Simulation summary

With r2SCAN with half a core hole, we obtain for an O atom (neighbours Ga at 1.89 Å (which has 4 O), Zn at 1.92 Å (3 O), Zn at 2.15 Å (4 O), Zn at 2.25 Å (5 O)) in amorphous Ga-Zn oxide (Ga:Zn = 1:5) (defect-free, quenched sample 3, 1 eV broadening, energy scale calibrated to ZnO's measured peak) (remark: not checked against measurements; a learned potential made the glass) an absorption cross-section at the only O K-edge peak of 1.17 Mb. With PBEsol ΔSCF on r2SCAN+rVV10 geometries, we obtain for a C atom (in C2H5O; bonded to 3 H and C) of the adsorbed product of the step OH* + EtOH → OEt* + H2O on hydroxylated rutile SnO2(110) with surface densities of 4.7 terminal and 4.7 bridging OH per nm² (areal coverage of 0.78 per square nanometer) (remark: its lab check passed, but had no case like this; the product may have lower forms) a C 1s binding energy (referenced to the vacuum level of the adsorbate-free surface, calibrated to one measured line) of 289.71 eV. With transition-state theory with Eckart tunneling on r2SCAN-D4//ωB97X-D3(BJ), we obtain for the oxidative addition reaction Ru(CH2CHCHCH2)(CO)2 + CH4 → RuH(CH2CHCHCH2)(CH3)(CO)2 in the gas phase (remark: the same calculation in ωB97M-V missed its lab check on rates; may be far slower at low pressure) a log10 k_HPL at 100 °C (k in cm³/molecule/s) of -21.8, a log10 k_HPL at 200 °C (k in cm³/molecule/s) of -20.0, a log10 k_HPL at 300 °C (k in cm³/molecule/s) of -18.8 and a log10 k_HPL at 400 °C (k in cm³/molecule/s) of -17.9. With r2SCAN+rVV10 on r2SCAN geometries, we obtain for cleavage along a (100) plane doped with O at N sites in TiN [Fm-3m] (O coverage 2.79 nm⁻², i.e. 1 per 4 surface primitive cells, neutral supercell, 2.12 Å interplanar spacing at the cut, both fracture faces terminated by Ti and N) (remark: not checked against measurements) a rigid ΔW_sep per O atom (doped minus pure crystal) of -0.32 eV, a maximum traction under rigid separation (estimated at the r2SCAN peak-traction opening) of 32.9 GPa and a relative change in peak traction compared with the pure crystal, estimated at the r2SCAN peak opening of -3.2 %. Calculations on Sr/Nb co-substituted Pca2₁ Hf0.5Zr0.5O2 (Sr on 6.25% of cation sites, Nb on 12.5% of cation sites) (stress-free, Hf13Zr13Nb4Sr2O64 SQS supercell, one configuration) with r2SCAN yield a mean static k value at fixed strain of 29.1, a static dielectric tensor component ε11 at fixed strain, with 1 along the long axis a of 22.7, a static relative permittivity εr along the b axis at constant strain of 33.4 and a static k value along the polar c axis at fixed strain of 31.1. With HISS, we obtain for oxygen vacancy near the HfO2/GaN(0001) interface (HfO2/GaN interface #1 (Ga-polar, (0001)), 0.8 Å on the amorphous HfO2 side, bonded to 1Ga+2Hf) (remark: one site in one model; shallow levels aren't counted; includes a wider rearrangement of the stack; a lower structure may be missing) a preferred charge state in the p-type limit (Fermi level at the GaN VBM) of 2 e and a stable charge q at the GaN conduction-band edge Fermi level position of 0.00 e. Calculations on the etch step (*O)3Si(OH) + HF(g) + H2O(g) → (*O)3SiF + H2O(g) + H2O(g) (HF replacing OH, with H2O as the proton's relay) on α-cristobalite SiO2(101) with a single-silanol density of 4.9 × 10^14 cm⁻² (1.63 nm² surface cell) with rev-vdW-DF2//r2SCAN+rVV10 (remark: not checked against measurements) yield a ΔEco-ads of the two molecules prior to reaction (negative means binding) of -1.37 eV, a reaction energy at infinite separation of both reactants and products of -0.20 eV, an energy of the separated products relative to the separated reactants, at the most favourable site found of -0.30 eV, an energy change from the separated reactants to the products as adsorbed, desorption not included of -1.35 eV and a desorption energy of the two gaseous products together of 1.15 eV. With r2SCAN, we obtain for the tantalum–silicon complex (Ta_Hf–Si_Hf) in m-HfO2 (in the q = -1 charge state) (remark: such values missed their lab check) an initial-state O 1s core-level binding-energy shift relative to the perfect crystal (single atom 1.4 Å from the defect center, lower value of the 2 inequivalent sites at that distance) of -0.40 eV, an O 1s BE(defective) − BE(pristine), initial state only, single atom, higher-valued of 2 kinds of site at 1.4 Å from the defect centre of -0.33 eV, an initial-state O 1s core-level shift ΔEB with respect to the perfect crystal for the atom at 2.6 Å from the defect centre of -0.03 eV, an initial-state O 1s core-level shift (CLS) in binding energy vs. pristine bulk, mean over 2 atoms 3.0 Å from the defect centre of -0.04 eV, an initial-state O 1s core-level binding-energy shift relative to the perfect crystal (single atom 3.1 Å from the defect center, lower value of the 2 inequivalent sites at that distance) of -0.14 eV and an O 1s BE(defective) − BE(pristine), initial state only, single atom, higher-valued of 2 kinds of site at 3.1 Å from the defect centre of 0.08 eV.